Computed values

At the DFT-HSE06 level, TiNb3CN3 (P3m1) (+1.6% biaxial strain in the (0001) plane) shows a density of states within about 0.2 eV of the Fermi level of 0.343 states/eV per atom.

According to DFT (LDA), trigonal Ga<sub>2</sub>P<sub>2</sub>Yb (P-3m1, no. 164) has a density of states within about 0.2 eV of the Fermi level of 0.266 states/eV per atom.

At the DFT-PBEsol level, tetragonal ordered Cd<sub>0.5</sub>Zn<sub>0.5</sub>Te (P4/mmm, no. 123) shows a density of states within about 0.2 eV of the Fermi level of 0.495 states/eV per atom, a mean Fermi velocity of 5.397 10⁵ m/s, a shear modulus (Hill average) of 23.01 GPa, a Young's modulus (Hill average) of 61.17 GPa, an elastic constant C11 of 90.01 GPa and an elastic constant C12 of 51.96 GPa.

According to TM, YCoIn5 (P4/mmm) has a density of states within about 0.2 eV of the Fermi level of 0.340 states/eV per atom.

At the DFT-HSE06 level, cubic MoPt<sub>3</sub> (Pm-3m, no. 221) (+1.5% biaxial strain in the (001) plane) shows a density of states within about 0.2 eV of the Fermi level of 0.533 states/eV per atom, a spin polarisation near the Fermi level of 74.07 %, a largest spin moment on one atom of 1.923 μB, an energy relative to the unstrained cell of 6.221 meV/atom and a mean in-plane stress, positive in tension of 4.266 GPa.

At the DFT-PBEsol level, tetragonal BLa<sub>2</sub>Pd<sub>4</sub>Pt<sub>2</sub> (I4/mmm, no. 139) (-1% biaxial strain in the (001) plane) shows a density of states within about 0.2 eV of the Fermi level of 0.410 states/eV per atom, an energy relative to the unstrained cell of 1.822 meV/atom and a mean in-plane stress, positive in tension of -2.093 GPa.

According to DFT-r2SCAN, 1T-PdSe2 (P-3m1) (+1.2% uniaxial strain along [0001]) has a density of states within about 0.2 eV of the Fermi level of 0.369 states/eV per atom, a mean Fermi velocity of 4.833 10⁵ m/s, an energy relative to the unstrained cell of 0.278 meV/atom and a uniaxial stress, positive in tension of 0.335 GPa.

According to DFT-PBEsol, monoclinic AlAu<sub>8</sub> (C2/m, no. 12) (remark: doubtful) has a density of states within about 0.2 eV of the Fermi level of 0.329 states/eV per atom.

At the LDA (VWN) level, cubic Cs<sub>2</sub>F<sub>6</sub>Hg (Fm-3m, no. 225) shows a density of states within about 0.2 eV of the Fermi level of 1.100 states/eV per atom.

At the DFT-r2SCAN level, Ni3Co4Al (P4/mmm) shows a density of states within about 0.2 eV of the Fermi level of 0.787 states/eV per atom, a spin polarisation near the Fermi level of -67.90 % and a largest spin moment on one atom of 1.851 μB.

According to DFT-PBEsol, monoclinic CoRu<sub>3</sub>W (Cm, no. 8) (+0.5% uniaxial strain along [001]) has a density of states within about 0.2 eV of the Fermi level of 0.984 states/eV per atom, an energy relative to the unstrained cell of 0.293 meV/atom and a uniaxial stress, positive in tension of 1.586 GPa.

At the MS-B86bl level, tetragonal ordered Hf<sub>0.8</sub>Zr<sub>0.2</sub>Ir (P4/mmm, no. 123) shows a density of states within about 0.2 eV of the Fermi level of 0.714 states/eV per atom.

According to DFT-r2SCAN, tetragonal Al<sub>2</sub>Pd<sub>5</sub>U (I4/mmm, no. 139) (+2.25% biaxial strain in the (110) plane) has a density of states within about 0.2 eV of the Fermi level of 0.637 states/eV per atom, a spin polarisation near the Fermi level of 66.64 % and a largest spin moment on one atom of 2.353 μB.

At the mTASK level, trigonal ordered Zr<sub>1.5</sub>Ti<sub>0.5</sub>CSn (P3m1, no. 156) (+3.6% uniaxial strain along [11-20]) shows a density of states within about 0.2 eV of the Fermi level of 0.372 states/eV per atom.

According to TASK, orthorhombic CoFe<sub>5</sub>MnPt (Amm2, no. 38) (at 7.5 GPa) has a density of states within about 0.2 eV of the Fermi level of 0.424 states/eV per atom, a spin polarisation near the Fermi level of -45.14 % and a largest spin moment on one atom of 3.494 μB.

In experiments on Fe0.5Ni0.5 (alloy, Fm-3m), the ordered moment is 2.54 μB (single crystal, for Fe, 300 K, disordered, neutron scattering). In experiments on FeNi (L1_0, P4/mmm), the magnetic anisotropy constant is 1.3 MJ/m³ (298 K). According to DFT-PBEsol, orthorhombic FeNi (Pmma, no. 51) has a density of states within about 0.2 eV of the Fermi level of 0.865 states/eV per atom, a mean Fermi velocity of 2.888 10⁵ m/s, a spin polarisation near the Fermi level of -54.86 %, a largest spin moment on one atom of 2.518 μB, a magnetocrystalline anisotropy (positive for an easy axis) of 0.026 meV/atom and a magnetocrystalline anisotropy per volume (positive for an easy axis) of 0.389 MJ/m³.